First-principles data

| Crystal | Space group | Case | Functional | Surface energy per unit area [J/m²] |
|---|---|---|---|---|
| TaVW | Imma | (011) surface plane | r2SCAN meta-GGA | 3.5 |